compound  space group  case  theory  remark  result
C54 TiSi2  Fddd  Nb on Ti's site  DFT (r2SCAN)  not checked against measurements  algebraically smallest eigenvalue of P_ij, the elastic dipole tensor (positive if the crystal expands) 1.4 eV; second-largest principal component of the elastic dipole tensor (positive if the defect expands the lattice) 1.4 eV; largest eigenvalue of the defect force-dipole tensor (positive when the defect expands the lattice) 2.1 eV
a-InGaZnO4  -  Ga atom (bonded to 5 O; 3.55 Å from the defect) at interstitial H (charge -1; as H on metal; nearest metals In at 1.8 Å, In at 1.8 Å, Ga at 2.7 Å, Ga at 3.1 Å and In at 3.2 Å)  LAK on r2SCAN geometries  such values missed their lab check; a learned potential made the glass; usually not the lowest form at this charge  ⁷¹Ga NMR quadrupolar coupling parameter C_Q -9.5 MHz
asymmetric 38.8° grain boundary (-8 -11 10)/(16 -5 -2) (Σ95) in CsCl-type NiAl  -  -  LAK + Landauer transport  the same calculation in r2SCAN missed its lab check on pure metals' clean boundaries; a form of nearly equal energy has another resistance  RA product 0.938 fΩ m²; mean electron reflectivity seen from the (-8 -11 10) grain 50.9 %; mean electron reflectivity seen from the (16 -5 -2) grain 47.4 %; Landauer G/A 0.5241 ×10¹⁵ S/m²
reaction Ru(C2H5)Cp(CO)2* → Ru(C2H5)Cp(CO)* + CO* on Ru(0001) precovered with 10.1 H per nm²  -  A = 1.59 nm²  harmonic transition-state theory on rev-vdW-DF2  this method missed its lab check on clean surfaces' barriers; the search may have missed a lower arrangement of the layer; may be too fast, as any rise to the separated fragments isn't counted  log10 of the forward rate constant in s⁻¹ at 200 °C 11.0; log10 of the forward rate constant in s⁻¹ at 300 °C 11.3; log10 of the forward rate constant in s⁻¹ at 400 °C 11.5; log10 of the unblocked reaction probability per gas-surface encounter at 300 °C (no blocking by the layer) 0.0
amorphous indium gallium zinc oxide with an atomic ratio of In:Ga:Zn = 4:2:3  -  O atom (bonded to 2 In and 2 Zn; 3.30 Å from the defect) at an O vacancy (charge +2; the missing O was bonded to 2 In and 2 Zn; nearest metals Zn at 2.3 Å, In at 2.5 Å, Zn at 2.6 Å, In at 3.1 Å and In at 3.3 Å)  DFT (r2SCAN)  such values missed their lab check; a learned potential made the glass  ¹⁷O quadrupole coupling constant (C_Q) -1.30 MHz; electric field gradient asymmetry parameter 0.55
cluster of 3 ruthenium atoms on the (101) face of α-cristobalite SiO2 bearing 4.9 silicon-hydrogen bonds per square nanometer  -  lowest energy found, reactions with the surface allowed  DFT (PBEsol)  the same calculation in r2SCAN+rVV10 missed its lab check; it reacts with the surface, and a lower structure may well be missing  island binding energy per atom with respect to well-separated adatoms (> 0 if bound) 1.98 eV; E_form per atom (vs. bulk metal) 2.85 eV; cluster binding energy per atom with respect to atoms in vacuum (> 0 if bound) 4.92 eV
diamond cubic silicon  -  Al–Au complex (Al_{Si}–Au_{Si}), total spin moment of 1 μB in the +1 charge state and 2 μB in the 0 charge state  hybrid DFT (HSE06)  the spin is unsure; such barriers missed their lab check, and real ones can be far lower  Marcus hole-capture barrier, q = 0 0.02 eV
gaseous Bi(OMe)3⁻  -  doublet, anion of: trimethoxobismuth  ωB97X-D3(BJ)  -  shortest distance from the central bismuth atom to a ligand oxygen atom 2.106 Å; center-to-ligand d_max(Bi–O) 2.263 Å; min ∠O-Bi-O 86 deg; max. bond angle O-Bi-O 169 deg
suspended 6-cation-layer-thick TiO2 membrane cut parallel to the (112) plane of anatase (I41/amd)  -  each surface carrying 2 added H2O per 29 Å²  one-shot HSE06 on r2SCAN+rVV10 orbitals and geometries  not checked against measurements; sensitive to the arrangement of H; the k-mesh can miss a band edge  ionisation energy (mean of both faces) 7.30 eV
the reaction RuH2(PF3)* → RuH2* + PF3* on Al-terminated RuAl(100)  -  -  harmonic transition-state theory on RPBE//rev-vdW-DF2  -  log10 of the forward rate constant in s⁻¹ at 200 °C -4.3; log10 of the forward rate constant in s⁻¹ at 300 °C -1.1; log10 of the forward rate constant in s⁻¹ at 400 °C 1.1
alpha-Al2O3  R-3c  Ta on Al's site, charge +2  DFT (r2SCAN)  -  d_Ta–O (3 nearest O) 1.91 Å; Ta–O bond-stretching force constant (3 nearest O neighbours) 19.2 eV/Å²; Ta–O distance (4th to 6th nearest O atoms) 2.04 Å; k_stretch(Ta–O) for the 4th–6th nearest O 7.7 eV/Å²
amorphous In-Ga-Zn oxide (In:Ga:Zn = 1:4:1)  -  Ga atom (bonded to 4 O; to 5 O without the defect; 2.37 Å from the defect) at an O vacancy holding two H (charge +2; as one H on metal and a hydroxyl; the missing O was bonded to 3 Ga; nearest metals Ga at 1.8 Å, Ga at 2.4 Å, Ga at 2.8 Å, Ga at 2.9 Å and Ga at 3.1 Å)  DFT (r2SCAN)  such values missed their lab check; a learned potential made the glass  ⁷¹Ga NMR quadrupolar coupling parameter C_Q -22.0 MHz; electric field gradient asymmetry parameter 0.77
Al/Sc-terminated Al3Sc(111) surface with adsorbed Al(CH3CH(CH2)CH3)3Br  -  -  rev-vdW-DF2  -  longest C–C bond in the adsorbed species 1.56 Å; d(C–H) in the adsorbate 1.14 Å
gaseous TiOF  -  name: fluorooxotitanium  CCSD(T)//ωB97X-D3(BJ)  not checked against measurements; a ground state's spin is unsure  adiabatic electron affinity E_ea 1.44 eV; first VDE of the corresponding monoanion 1.44 eV
CH2CHCH2* → CH2CH* + CH2* over the Si-terminated (011) facet of PtSi (b < a < c)  -  -  rev-vdW-DF2  -  d_TS(C–C) of the breaking bond 2.19 Å; abs(ν_imag) at the TS, rigid slab 458 cm-1; Bader charge on the adsorbate in the transition state (net) -1.25 e; zero-point energy contribution to the forward activation barrier -0.12 eV
reaction Ta(N(CH3)2)(NH)* → Ta(N(CH3)2)* + NH* on N-terminated ε-TaN(10-11)  -  -  rev-vdW-DF2  the saddle has no imaginary mode on a rigid slab  r(Ta···N) of the scissile bond in the transition structure 3.33 Å; Bader charge on the adsorbate in the transition state (net) -0.17 e; zero-point energy contribution to the forward activation barrier -0.01 eV